* La$_6$CuSe$_5$ (No. 12), neutral point defect V$_{La}$ (site 2 of 2), 36-atom supercell, referenced to the pure elements: PBEsol ΔE$_f$ 2.86 eV
* Mg2TaN3 (C2/c), (110) surface, 14.9 Å film: r2SCAN theoretical smallest valence-to-conduction band gap at the same k-point 2.378 eV
* 1T-CrTe2 (P-3m1), sheet, 1 layer: rev-vdW-DF2 formation energy -0.03 eV/atom
* (110)-oriented V$_9$Ir surface (No. 12), film 7.9 angstroms in thickness: r2SCAN nearest-neighbor distance averaged over all atoms 2.449 Å, vertical distance between the film's topmost and bottommost nuclei 6.823 Å, minimum atomic pair distance r$_{min}$ 2.335 Å